DFT results

Formula; System; Functional; Remark; E_b(F) referenced to F interstitial 4.7 Å inside a-HfO2, bound > 0, E_F = E_C of a-HfO2 [eV]
an O vacancy with added F near the interface of amorphous HfO2 on amorphous SiO2; 2.7 Å into the amorphous HfO2 from interface 1; DFT-HSE06; "one site in one model; includes a wider rearrangement of the stack; not checked against measurements"; 0.53